Crystal & Case & Theory & Remark & ¹⁷O quadrupolar coupling constant C_Q [MHz] \\
\hline
amorphous oxide with a metal composition of In:Ga:Zn = 5:1:3 & O atom (bonded to 3 In and 1 Zn at 2.01 to 2.44 Å), defect-free, melt-quenched sample 3 & r2SCAN with semicore states & such values missed their lab check; a learned potential made the glass & -2.57 \\